Simulation summary

orthorhombic BiLiK₂ (No. 63) by optPBE-vdW → calculated electronic band gap 0.43 eV